Computed values

Calculations on Nb5S4(101) in I4/m, #87 (thickness t = 12.5 Å) with HSE06 yield a calculated energy band gap of 0.00 eV.